| Formula | Method | Remark | Dissociation energy at 0 K [eV] |
|---|---|---|---|
| the gas-phase dissociation InMe(OtBu)⁺ → In(OtBu) + CH3⁺ | ωB97M-V//ωB97X-D3(BJ) | not checked against measurements | 4.12 |